Formula & Case & Functional & Remark & Result \\
\hline
GaN (gallium nitride) & $\mathrm{Pb_{Ga}}$ defect, lowest-energy configuration for each charge state & r²SCAN & not checked against measurements & relaxation volume (charge +1, Fermi level at the valence band top) 10.7 Å³; relaxation volume (charge +1, Fermi level at the conduction band bottom) 16.4 Å³; slope of the formation energy with tensile biaxial strain in the (001) plane (charge +1, Fermi level at the valence band top) -232 meV/%; slope of the formation energy with tensile strain under uniaxial stress along [100] (charge +1, Fermi level at the valence band top) -78 meV/% \\
GaN (wurtzite), Mg content 16.7% and Ta content 8.33% of cation sites & fully relaxed Ga$_{36}$Mg$_{8}$Ta$_{4}$N$_{48}$ supercell, one special quasi-random structure & PBEsol & the same calculation in r2SCAN+rVV10 missed its lab check & optical permittivity perpendicular to c 5.99; optical permittivity along c 6.19 \\
clean wurtzite ZnO(10-10) surface & reaction Zn* + Hdmae(g) → Zn(dmae)* + H* (on O) (dmae = 2-dimethylaminoethoxide) at a top Zn atom (originally bonded to 3 O), lateral cell area of 1.34 nm² & RPBE//r2SCAN+rVV10 & not checked against measurements & reaction energy of the ligand's uptake -0.85 eV \\
organosilicate glass (SiCOH) with CH3/Si = 1 (Si$_{22}$C$_{22}$O$_{33}$H$_{66}$ model) & one H2 molecule, lowest-energy site in one cell, centered 2.7 Å from the nearest atom of the pristine glass, shortest H–H contact 2.46 Å & r2SCAN on r2SCAN+rVV10 geometries & not checked against measurements; the glass is a bond-switching model & solution energy (from the free gas, negative if bound) -0.04 eV \\
gaseous CuClBr⁺ & singlet, rearranged, cation of: bromochlorocopper & ωB97X-D3(BJ) & - & Cu-Cl distance 2.236 Å; Cu-Br distance 3.235 Å; Br-Cu-Cl angle 42 degrees \\
HN(CH$_{3}$)$_{2}$ on Si-terminated Mo$_{5}$Si$_{3}$(110) & - & RPBE//rev-vdW-DF2 & the same calculation in rev-vdW-DF2 missed its lab check & adsorption energy (negative if bound) -0.21 eV; formation energy (against CH4(g), NH3(g) and H2(g)) 1.98 eV \\
As + Pb system (two neutral atoms in free space) & lowest electronic state identified & scalar-relativistic r2SCAN & - & energy of the next electron configuration found above the lowest (0.35 Å apart) 0.32 eV; energy of the next electron configuration found above the lowest (0.4 Å apart) 0.14 eV; energy of the next electron configuration found above the lowest (0.45 Å apart) 0.63 eV; energy of the next electron configuration found above the lowest (0.5 Å apart) 0.13 eV; energy of the next electron configuration found above the lowest (0.7 Å apart) 0.91 eV; energy of the next electron configuration found above the lowest (2 Å apart) 0.88 eV \\
one Mg atom on a free-standing pristine TaS$_{2}$ monolayer with the trigonal prismatic 1H structure & - & RPBE on rev-vdW-DF2 geometries & the same calculation in r2SCAN+rVV10 missed its lab check & binding energy (at its deepest site, against the free atom, positive if bound) 2.05 eV; energy relative to the free atom (at the transition state for passing through) 1.93 eV \\
HfO2 on In-terminated InP(001) & Hf atom (bonded to 7 O at 2.07 to 2.34 Å; 3.8 Å into the amorphous HfO2 from the interface) in a stack & PBEsol ΔSCF on HSE06 geometries & atoms' shifts narrowly missed their lab check; one small model of the interface; the frozen core made Hf's shifts 21% too large in test molecules & core-level Hf 4f binding-energy shift (relative to the mean line inside the amorphous HfO2) 0.35 eV; initial-state part of the Hf 4f shift (relative to the mean line inside the amorphous HfO2) 0.41 eV; final-state (screening) part of the Hf 4f shift (relative to the mean line inside the amorphous HfO2) -0.06 eV \\
Ce-doped monoclinic HfO$_{2}$ (P21/c) with 6.25% of cation sites substituted & Hf$_{30}$Ce$_{2}$O$_{64}$ SQS supercell, one configuration, matched to the polar phase's (001) plane at -1% biaxial strain, own lowest-energy orientation & PBEsol & not checked against measurements & mean static permittivity (at fixed strain) 18.6; static permittivity normal to the film (at fixed strain, with its long axis along the film's normal and its twofold axis in the film's plane) 16.0; mean optical permittivity 5.14; lowest principal static permittivity (at fixed strain) 15.6; middle principal static permittivity (at fixed strain) 19.6; highest principal static permittivity (at fixed strain) 20.7 \\
amorphous Al2SiO5 & reaction Si-O + NH3 → Si-NH2 + H-O of one molecule with one Si-O bond, lowest found in a search over such bonds & r2SCAN on r2SCAN+rVV10 geometries & barely checked against measurements; a learned potential made the glass; probably about 0.2 eV too low, to judge by coupled cluster on molecules; the search is unsure in glasses with a metal; the attacked bond doesn't fully break & transition-state energy (relative to the free gas and the empty glass) 0.81 eV \\
the aqueous cleavage of the Ge-Ge bond of Ge(GeH3)3-GeH3 (a cluster model of germanium) by HF & 3 further explicit waters, etchant at 1 mol/L, direct path with no adduct & ωB97M-V/C-PCM//B3LYP-D4 & this method missed its lab check; the change with temperature is unreliable; ωB97M-V's barriers for Ge and SiGe are far above those from measured etch rates & log10 of the Eyring rate per bond in s⁻¹ (80 °C, 1 mol/L of etchant) -17.1 \\